First-principles data

Q³ α-cristobalite SiO2(101) surface (4.9 SiOH nm⁻²), band of the bend of OH bonded to Si (the higher in wavenumber of 2 such; one mode per cell) at the reacting site after the step Ge-O-H* + Hf(NMe2)4 → Ge-O-Hf(NMe2)3* + HNMe2 (earlier: GeCl4 binds at O-H and loses Cl as HCl, then H2O replaces the grafted group's Cl with OH, releasing HCl (three times)), computational cell 1.6 nm² in area; rev-vdW-DF2 (remark: not checked against measurements; the product may have lower forms); infrared intensity (per cell, field normal to the surface): 100 km/mol